First-principles data

[r²SCAN] Zn_Al substitution at the Σ3 (111)[1-10] STGB in CsCl-type NiAl, 1.76 solute atoms per nm² (remark: not checked against measurements; the solute's site lies off the boundary plane): segregation energy from the same sort of site in bulk NiAl (negative if bound) (most stable site) = 0.01 eV